Calculated properties

1. AgGaSO (space group I2$_{1}$2$_{1}$2$_{1}$): HSE06 hybrid DFT formation energy -0.93 eV/atom
2. indium sesquitelluride (space group P$\bar{3}$m1): r²SCAN+rVV10 electronic DOS in a window of about ±0.4 eV centered on the Fermi energy 0.421 states/eV per atom
3. V$_{3}$B$_{4}$ (space group Immm), (010) facet, 6.0 Å film: DFT (PBEsol) surface energy σ 4.48 J/m2
4. Zr$_{4}$NbAu$_{3}$ (space group P4/mmm), indium at the gold position (InAu) (8-fold site), 1 in 12: r2SCAN meta-GGA energy of substitution 0.42 eV
5. HfCrAlC (space group P$\bar{6}$m2), lead at the aluminum position (PbAl) (next to 6 Al and 6 Cr), 1 in 8: DFT (PBEsol) electronic DOS in a window of about ±0.4 eV centered on the Fermi energy 0.584 states/eV per atom, spin polarisation near the Fermi level 16.68 %, total spin magnetic moment of the cell 11.69 Bohr magnetons, largest atomic spin magnetic moment 1.384 Bohr magnetons
6. In5GaSb6 (space group P2), neutral In vacancy (site 1 of 3), 24-atom cell: r2SCAN meta-GGA mean radial displacement of the defect's first coordination shell (positive outward) -0.300 Å, maximum displacement of a host atom from its unrelaxed position 0.356 Å
7. Ca2MgPt2 (space group Immm): r2SCAN meta-GGA formation energy -0.94 eV/atom
8. ZrTiPdIn (space group P4mm), (110) surface, 8.5 Å film: rev-vdW-DF2 electronic DOS in a window of about ±0.2 eV centered on the Fermi energy 1.132 states/eV per atom
9. cubic strontium titanium oxide (space group Pm$\bar{3}$m): M08-SO calculated largest eigenvalue gap in the neighborhood of the Fermi level 6.502 eV, calculated energy gap between occupied and unoccupied states 6.502 eV; vs observed: band gap 3.25 eV (perovskite, indirect)
10. Ta$_{3}$TiC$_{3}$Si (space group Cm), (010) facet, 7.6 Å film: WC (remark: doubtful: it includes the strain energy of another functional's geometry) surface energy σ 3.46 J/m2
11. Sr2AgAuBi2 (space group P-4m2): SevenNet-l3i5 (machine-learned potential) θ$_{D}$^el 78.11 K
12. Sc$_{4}$CSb$_{2}$ (space group I4/mmm), tin at the antimony position (SnSb), 1 in 10: r2SCAN meta-GGA energy of substitution 0.42 eV
13. Ba$_{4}$Mg$_{3}$Zn (space group P4/mmm), gallium at the zinc position (GaZn), 1 in 4: HSE06 hybrid DFT energy of substitution -0.42 eV
14. Sn$_{2}$PtS$_{6}$ (space group C2/m), 2D sheet, 2 layers: r²SCAN+D3(BJ)+SOC m$_{e}$* 0.72 mₑ
15. FeCoNi (space group Imm2), platinum at the nickel position (PtNi), 1 in 9: PET-OMat-S (machine-learned potential) energy of substitution -0.25 eV
16. InGaAlSb$_{3}$ (space group P3m1), germanium at the indium position (GeIn) (site 1 of 2), 1 in 6: HSE06 hybrid DFT (remark: doubtful: it includes the strain energy of another functional's geometry) energy of substitution 1.22 eV
17. ZrMoSi (space group Pnma): r2SCAN meta-GGA formation energy -0.77 eV/atom
18. Zr$_{7}$ScPb$_{8}$ (space group Cm): optB86b-vdW (remark: doubtful: it includes the strain energy of another functional's geometry) formation energy -0.14 eV/atom
19. MnFe$_{2}$ZnN (space group P4/mmm), neutral iron-on-zinc antisite (FeZn), 30-atom cell: PBEsol+DMFT maximum dynamically screened moment of a d shell in the paramagnetic state 3.017 Bohr magnetons, maximum equal-time d-shell moment 3.296 Bohr magnetons
20. rock salt cadmium monoxide, copper at the cadmium position (CuCd), 1 in 16: HISS electronic DOS in a window of about ±0.4 eV centered on the Fermi energy 0.000 states/eV per atom, total spin magnetic moment of the cell 1 Bohr magnetons, largest atomic spin magnetic moment 0.780 Bohr magnetons
21. Al8P3As4Sb (space group Pm), neutral Sb vacancy, 64-atom cell: HSE06 hybrid DFT calculated largest eigenvalue gap in the neighborhood of the Fermi level 0.703 eV, calculated energy gap between occupied and unoccupied states 0.575 eV, total spin magnetic moment of the cell 1 Bohr magnetons, largest atomic spin magnetic moment 0.092 Bohr magnetons
22. BaHfSe3 (space group Cmcm), (001) surface, 5.2 Å film: r2SCAN meta-GGA surface energy σ 0.34 J/m2
23. LaIrGe (space group P6$_{3}$/mmc), (11$\bar{2}$0) facet, 6.4 Å film: r²SCAN+SOC (remark: doubtful: it includes the strain energy of another functional's geometry) surface energy σ 1.41 J/m2
24. RbGaSbH (space group P3m1), (11$\bar{2}$0) facet, 8.7 Å film: HSE06 hybrid DFT calculated band gap E$_{g}$ 2.03 eV
25. PtCu$_{3}$ (space group R$\bar{3}$m), zinc at the copper position (ZnCu) (site 2 of 4), 16.7% Zn: r2SCAN meta-GGA lattice parameter a 2.678 Å, unit-cell parameter c 49.97 Å, mean dopant–neighbour distance over the 12 closest atoms 2.621 Å, volumetric strain based on volume per atom 1.682 %
26. FePt2 (space group I41/amd), (001) surface, 17.2 Å film: r2SCAN meta-GGA magnetization M 1.37 μ_B/atom
27. Au6Cu7 (space group R-3m): OFR2 electronic DOS in a window of about ±0.4 eV centered on the Fermi energy 0.312 states/eV per atom
28. VPd$_{9}$Sn$_{2}$ (space group P4/mmm), indium at the tin position ($\mathrm{In_{Sn}}$), 1 in 4: r2SCAN meta-GGA electronic DOS in a window of about ±0.4 eV centered on the Fermi energy 0.521 states/eV per atom, spin polarisation near the Fermi level 29.16 %, largest atomic spin magnetic moment 1.579 Bohr magnetons
29. NaLuO$_{2}$ (space group R$\bar{3}$m), (10$\bar{1}$0) facet, 5.7 Å film: DFT-LDA (remark: doubtful: it includes the strain energy of another functional's geometry) surface energy σ 2.16 J/m2
30. Hg$_{3}$SSe$_{2}$ (space group Cc), (010) facet, 6.4 Å film: HSEsol calculated band gap E$_{g}$ 1.37 eV
31. SrNi$_{4}$In$_{2}$ (space group I4/mcm), (100) facet, 7.8 Å film: vdW-DF-cx (remark: doubtful: it includes the strain energy of another functional's geometry) surface energy σ 1.55 J/m2
32. CaBi (space group P6$_{3}$/mmc), (10$\bar{1}$0) facet, 16.8 Å film: SG4 (remark: doubtful) work function 2.77 eV